Simulation summary

We ran harmonic transition-state theory on r²SCAN+rVV10//rev-vdW-DF2 on the reaction MoH2(cyclo[CCHCHCHCH])(Cp)* → MoH2(Cp)* + cyclo[CCHCHCHCH]* on Mo/Si-terminated tetragonal MoSi2(110) (remark: the same calculation in rev-vdW-DF2 missed its lab check on barriers; an adsorbate's ring lies on the surface, and has nearly left its metal) and found that its log₁₀ of the forward rate constant k_f (s⁻¹) at 200 °C is -4.6, its log₁₀ of the forward rate constant k_f (s⁻¹) at 300 °C is -1.4 and its log₁₀ of the forward rate constant k_f (s⁻¹) at 400 °C is 0.8.

We ran harmonic transition-state theory on r²SCAN+rVV10//rev-vdW-DF2 on the reaction RuF5* → RuF4* + F* on Ru(0001) precovered with 7.9 CO per nm² (1.02 nm² cell) (remark: the same calculation in rev-vdW-DF2 missed its lab check on clean surfaces' barriers; may be too fast, as any rise to the separated fragments isn't counted) and found that its log₁₀ of the forward rate constant k_f (s⁻¹) at 200 °C is 12.5, its log₁₀ of the forward rate constant k_f (s⁻¹) at 300 °C is 12.6, its log₁₀ of the forward rate constant k_f (s⁻¹) at 400 °C is 12.8 and its base-10 logarithm of the reaction probability per incident gas molecule at 300 °C, if not blocked by the layer is 0.0.

We ran harmonic transition-state theory on optB88-vdW//rev-vdW-DF2 on the reaction Al(CH3)3* → Al(CH3)2* + CH3* on Al/Ni-terminated NiAl(110) precovered with 3.0 Me-amd per nm² (1.64 nm² cell, Me-amd: N,N'-dimethylacetamidinate) (remark: the same calculation in rev-vdW-DF2 missed its lab check on clean surfaces' barriers; the saddle has no imaginary mode on a rigid slab) and found that its log₁₀ of the forward rate constant k_f (s⁻¹) at 200 °C is -5.5, its log₁₀ of the forward rate constant k_f (s⁻¹) at 300 °C is -3.0, its log₁₀ of the forward rate constant k_f (s⁻¹) at 400 °C is -1.3, its 300 °C reverse rate constant per site at unit coverages, log10(k/s⁻¹) is 1.9 and its base-10 logarithm of the reaction probability per incident gas molecule at 300 °C, if not blocked by the layer is -14.6.

When the elementary step Rh(acac)(CO)2* → Rh(CO)2* + acac* on Rh(211) predosed with O to 7.9 per nm² (1.78 nm² cell, acac: acetylacetonate) is calculated with harmonic transition-state theory on rev-vdW-DF2 (remark: this method missed its lab check on clean surfaces' barriers; the surface itself rearranges; DFT didn't follow the whole path; may be too fast, as any rise to the separated fragments isn't counted), the log₁₀ of the forward rate constant k_f (s⁻¹) at 200 °C is 5.3, the log₁₀ of the forward rate constant k_f (s⁻¹) at 300 °C is 6.5, the log₁₀ of the forward rate constant k_f (s⁻¹) at 400 °C is 7.4 and the base-10 logarithm of the reaction probability per incident gas molecule at 300 °C, if not blocked by the layer is -0.1.